Formula	Space group	System	measured	Theory	Remark	Result
YCuOSe	P4/nmm	-	-	r²SCAN+D3(BJ)-ATM	-	hole effective mass (harmonic mean over directions) 0.658 m0
Pd3Au(1 0 0) slab	I4/mmm	9.8 Å slab	-	PBEsol	-	D(E) averaged from about 0.2 eV below to about 0.2 eV above EF 1.596 states/eV per atom
VW2Si6(0 0 1) slab	C222	6.4 Å slab	-	r2SCAN	-	D(E) averaged from about 0.2 eV below to about 0.2 eV above EF 0.532 states/eV per atom
Lu2S2Te(0 1 0) slab	Immm	10.4 Å slab	-	r²SCAN+D3(BJ)-ATM+SOC	-	E_vac − E_VBM 5.70 eV
Sr5Al5Sn	P-6m2	Hg substituting for Al (3-fold site), 1 in 20	-	PBEsol	doubtful	substitution energy E_sub -0.51 eV
Fe7Ga3	C2/m	-	-	OFR2	-	magnetic moment per atom 1.62 μB per atom
BaMg6AgAu3	Amm2	-	-	r²SCAN+D4	doubtful: it includes the strain energy of another functional's geometry	ΔEf -0.47 eV atom⁻¹
TaW2MoP4	P3m1	antimony at the phosphorus position (next to 3 Mo and 3 W), 1 out of 16	-	r2SCAN	-	substitution energy E_sub 2.97 eV
Ag3AuS2(0 1 0) slab	Ibam	19.0 Å slab	-	LDA	doubtful: it includes the strain energy of another functional's geometry	surface energy per unit area 0.38 J/m^2
Ta4CuTe4Se4	I-4m2	niobium at the tantalum position, 1 out of 8	-	HSE06	-	D(E) averaged from about 0.4 eV below to about 0.4 eV above EF 0.528 states/eV per atom
In2B2PAs3(0 1 0) slab	Cm	7.5 Å slab	-	HSE12s	-	E_vac − E_VBM 4.67 eV
CoAu3Al6(11-20) slab	P3m1	8.5 Å slab	-	LDA	-	vacuum work function 4.81 eV
ordered Mg0.5Zn0.5Se(1 0 0) slab	Pna21	10.6 Å slab	-	PBEsol	-	surface energy per unit area 0.41 J/m^2
La3Ni	Pnma	-	-	PBEsol	-	D(E) averaged from about 0.4 eV below to about 0.4 eV above EF 1.218 states/eV per atom
Ni3GeSe4	I-42m	neutral selenium on the germanium site, 32 atoms/cell	-	HSE06	-	D(E) averaged from about 0.4 eV below to about 0.4 eV above EF 0.552 states/eV per atom
Ga7AlP2As6	R3m	In substituting for Ga (site 4 of 7), 1 in 21	-	MACE-MPA-0 (machine-learned potential)	-	substitution energy E_sub 0.29 eV
Z-phase TaCrN	P4/nmm	-	-	LDA	-	D(E) averaged from about 0.4 eV below to about 0.4 eV above EF 0.362 states/eV per atom
UBi2	P4/nmm	-	ordered moment = 2.1 μB (Cu2Sb type, for U, neutron diffraction)	HSE06	not the ground state	D(E) averaged from about 0.2 eV below to about 0.2 eV above EF 0.324 states/eV per atom; spin polarisation of the electronic states near the Fermi level 9.13 %; maximum spin magnetic moment on a single atom 2.072 μB
H2MnP2O7	C2/c	-	-	r2SCAN	-	unit cell dimension a 7.100 angstrom; unit-cell parameter b 7.878 angstrom; unit-cell edge length c 9.394 angstrom
Cu3AsS2Se2	Fmm2	germanium at the arsenic position, 1 out of 4	-	SG4	doubtful: it includes the strain energy of another functional's geometry	substitution energy E_sub -1.09 eV
Ga2BiSbO8(0 1 0) slab	Cmmm	10.0 Å slab	-	PBEsol+D3(BJ)	-	theoretical electronic band gap 0.36 eV
Ti4NbGa3(1 0 1) slab	I4/mcm	9.0 Å slab	-	HSE06	-	magnetic moment per atom 0.49 μB per atom
ilmenite-type ZnGeO3	R-3	gold at the germanium position, 1 out of 8	-	r²SCAN+rVV10	-	net magnetic moment of the simulation cell (spin only) 1 μB; maximum spin magnetic moment on a single atom 0.370 μB
Hf2IrSi2	-	film, in (100) orientation,, around 8 Å in thickness, indices relative to the ordered structure's axes, outermost Ir exchanged for Co	-	r2SCAN	doubtful	vacuum work function 4.18 eV
Ba2IrCuS5O	Cm	-	-	N12	doubtful: it includes the strain energy of another functional's geometry	mixing energy relative to Ba2IrCuO6 and Ba2IrCuS6 in the I4/m structure 72.92 meV per atom
orthorhombic Ba2SiO4	Pnma	-	-	HSE06	-	theoretical max. energy gap near EF 6.419 eV; theoretical energy gap between occupied and unoccupied states 6.419 eV
CsAgTeS3(0 0 1) slab	P21/c	12.2 Å slab	-	PBEsol	-	electron affinity 4.23 eV
ordered Cd0.25Zn0.75Se	Amm2	antimony at the selenium position (next to 2 Cd and 2 Zn), 1 out of 16	-	r2SCAN	-	net magnetic moment of the simulation cell (spin only) 1 μB; maximum spin magnetic moment on a single atom 0.256 μB
Cs3AgF4	Immm	(100) surface, 10.1 Å film	-	HSE06	-	theoretical electronic band gap 3.08 eV
Ti2IrSi2	C2/m	-	-	HSE06	doubtful: it includes the strain energy of another functional's geometry	ΔEf -0.93 eV atom⁻¹
tetragonal ZrO2	-	rhenium at the zirconium position, 1 out of 16	undoped ZrO2 (tetragonal, P42/nmc): band gap = 5.8 eV	PBEsol0	doubtful	theoretical max. energy gap near EF 2.498 eV
CoGa5	I4/mcm	-	-	PBEsol	-	D(E) averaged from about 0.4 eV below to about 0.4 eV above EF 0.385 states/eV per atom